First-principles data

We ran r2SCAN meta-GGA on BaSi3 (P63/mmc) and found that its net magnetization is 0.00 μB/atom.
When Nb3Se4 (P63/m) is calculated with r2SCAN meta-GGA, the net magnetization is 0.00 μB/atom.
We ran DFT (PBEsol) on AuGa5 (I4/mcm) and found that its formation energy is -0.07 eV per atom.
When Ga₃Sb₂HTe (Cmc2₁, #36) is calculated with r²SCAN+D4, the formation energy is -0.19 eV per atom.